When V_Si near the polar-face nitrided SiO2–4H-SiC interface (5.8 Å into the 4H-SiC from interface 1, the Si face, (0001), of 4H-SiC against nitrided SiO2, at a site bonded to 4 C) is calculated with hybrid DFT (HSE06) (remark: one site in one model; this method missed its lab check), the (-1/-2) charge transition level above the VBM of 4H-SiC is 2.30 eV, the E_CBM − ε(-1/-2) in 4H-SiC is 0.83 eV, the -1/-2 CTL referenced to the VBM of amorphous SiO2 is 4.79 eV and the trap depth below the conduction band of amorphous SiO2, -1/-2 transition is 2.68 eV.
We ran hybrid DFT (HSE06) on C_i near the Al2O3/4H-SiC(0001) interface (0.5 Å into the amorphous Al2O3 from interface 2, the C face, (000-1), of 4H-SiC against Al2O3, bonded to 1 C + 3 Si at charge +2, bonded to 2 Al + 1 C + 1 Si at charge -4) (remark: one site in one model; a metastable level; includes a wider rearrangement of the stack; its depth differs with its charge; this method missed its lab check) and found that its (+2/+1) charge transition level above the VBM of 4H-SiC is 1.13 eV, its E_CBM − ε(+2/+1) in 4H-SiC is 2.00 eV, its +2/+1 CTL referenced to the VBM of amorphous Al2O3 is 3.54 eV, its trap depth below the conduction band of amorphous Al2O3, +2/+1 transition is 1.90 eV, its (+1/0) charge transition level above the VBM of 4H-SiC is 0.65 eV and its E_CBM − ε(+1/0) in 4H-SiC is 2.48 eV.